When K2ZnBr4 (P21/m) is calculated with hybrid DFT (HSE06), the calculated band gap is 4.96 eV. When CaSe (Fm-3m) is measured, the band gap is 3.85 eV (NaCl structure, 2 K, indirect, X-Gamma). When NaCl-type CaSe is calculated with hybrid DFT (HSE06), the calculated band gap is 3.01 eV. We ran DFT (r2SCAN) on Cs4BeAs2 (R-3m) and found that its calculated band gap is 1.23 eV. When Cu2MgTe2 (P-3m1) is calculated with hybrid DFT (HSE06), the calculated band gap is 1.00 eV. We ran DFT (r2SCAN) on ReGa₄ (No. 229) and found that its calculated band gap is 0.00 eV. When Nb₃AsI₆ (No. 174) is calculated with r2SCAN+rVV10, the calculated band gap is 0.53 eV. We ran hybrid DFT (HSE06) on Ra3B2Se6 (R-3c) and found that its calculated band gap is 3.32 eV. When Y₂SiS (No. 141) is calculated with DFT (r2SCAN), the calculated band gap is 0.00 eV. We ran hybrid DFT (HSE06) on ZnSiP₂S₈ (No. 111) and found that its calculated band gap is 2.46 eV. When Cs₂ZrSeCl₄ (No. 123) is calculated with DFT (r2SCAN), the calculated band gap is 2.42 eV. We ran r2SCAN+rVV10 on HgPtS₂ (No. 14) and found that its calculated band gap is 1.37 eV. We ran hybrid DFT (HSE06) on Th7O12Se2 (P-6) (no spin) and found that its calculated band gap is 2.97 eV.